Calculated properties

WFe2 (Fd-3m) by DFT-r2SCAN => states at the Fermi level per eV per atom of its element (W 5d) 1.10, states at the Fermi level per eV per atom of its element (Fe 3d) 0.76
Mg2CoCr3S8 (R-3m) by DFT-HSE06 => computed band gap 1.98 eV
NH4PO2N2H4 (P2_1/c) by r²SCAN+rVV10 => energy above hull 0.0 meV/atom, cohesive energy 3.85 eV/atom, density 1.60 g/cm³
Mn2CuAl3 (P4/mmm) by DFT-r2SCAN => interband ε2 (3 eV) 18, interband ε2 (5 eV) 8.4
Rb2SrCeS4 (P2/m) by r²SCAN+rVV10 => band centre from the valence band top (filled shells, S 3p) -1.14 eV
Rb3IrO4 (I4/mmm) by DFT-r2SCAN => sizes of spin moments (with spin-orbit coupling, Ir) 0.62 μB, sizes of spin moments (with spin-orbit coupling, O) 0.21 μB
Y4N3 (I4/mmm) by DFT-r2SCAN => mean interband ε2 from 800 to 2500 nm 14
Ca2NiIr3Ga4 (P-4m2) by DFT-r2SCAN => interband ε2 (3 eV) 11, interband ε2 (5 eV) 4.7
CaIn2O4 (Cmcm) by DFT-r2SCAN => hole mass (along c) 0.96 m_e, hole mass (along a) 7.0 m_e, hole mass (along b) 12 m_e
Sr2NpTiO6 (C2/m), 237Np Mössbauer spectrum by DFT-r2SCAN => isomer shift against NpAl2 (Np) -13 mm/s
La3Rh2Zn2Si4 (Immm) by DFT-r2SCAN => plasma frequency 3.43 eV, rms Fermi velocity 4.15 ×10⁵ m/s, resistivity times mean free path 19.0 ×10⁻¹⁶ Ω m², lowest plasma frequency 2.95 eV, highest plasma frequency 4.16 eV, resistivity times mean free path along best axis 14.4 ×10⁻¹⁶ Ω m²
Sr2Y2Si2O (I4/mmm) by DFT-r2SCAN => states at the Fermi level per eV per atom of its element (Sr 4d) 0.031, states at the Fermi level per eV per atom of its element (Y 4d) 0.066, states at the Fermi level per eV per atom of its element (Si 3p) 0.18, states at the Fermi level per eV per atom of its element (O 2p) 0.013
C20H16Cl2N4O8Pt (P-1) by r²SCAN+rVV10 => mean Bader charge (N) -1.26 e, mean Bader charge (H) 0.13 e, mean Bader charge (Pt) 0.85 e, mean Bader charge (C) 0.20 e, mean Bader charge (O) -1.06 e, mean Bader charge (Cl) 3.31 e
Zn(AsF6)2 (P-1) by r²SCAN+rVV10 => elastic constant (C45) 4.0 GPa, elastic constant (C46) -0.4 GPa, elastic constant (C56) -3.3 GPa
CrB-type ScSi (Cmcm) by DFT-r2SCAN => plasma frequency 4.05 eV, rms Fermi velocity 4.84 ×10⁵ m/s, resistivity times mean free path 14.9 ×10⁻¹⁶ Ω m², lowest plasma frequency 2.37 eV, highest plasma frequency 5.92 eV, resistivity times mean free path along best axis 6.96 ×10⁻¹⁶ Ω m²
Y2CuAl8 (P4/mmm) by DFT-r2SCAN => mean Bader charge (Y) 1.26 e, mean Bader charge (Cu) -2.45 e, mean Bader charge (Al) -0.01 e